{"compound": "diffusion of the interstitial H along the Σ3 (112)[1-10] symmetric tilt grain boundary in rock-salt TiN", "method": "RPBE", "remark": "not checked against measurements", "excess migration barrier over bulk for the easiest direction [eV]": 0.97, "migration barrier in the easiest direction minus the bulk's, plus the segregation energy [eV]": -1.59}
{"compound": "diffusion of the Co vacancy along the coincidence interface of B20 CoSi(001) with Ti(0001)", "system": "commensurate 6:15 supercell, rotated 0°, with Ti strained 3.4%/-0.5%", "method": "DFT (r2SCAN)", "remark": "this method missed its lab check; an idealized interface; metastable, as the host can rebuild around the defect; the host has moments that may be an artifact; not relaxed in its magnetic state; the saddle's electronic state is unsure; r2SCAN probably overstates its magnetism; the interface was relaxed in a higher electronic state", "excess migration barrier over bulk for the easiest direction [eV]": -0.82, "migration barrier in the easiest direction minus the bulk's, plus the segregation energy [eV]": -1.14}
{"compound": "diffusion of the Si self-interstitial along the coincidence interface of B20 CoSi(001) with Ti-terminated TiN(111)", "system": "6:15 lattice match, 0° rotation, strains of 1.5% and -2.4% in TiN", "method": "RPBE", "remark": "the same calculation in r2SCAN missed its lab check; an idealized interface; not relaxed in its magnetic state; the defect's lowest form includes an antisite, and might come apart; the interface was relaxed in a higher electronic state", "excess migration barrier over bulk for the easiest direction [eV]": 0.95}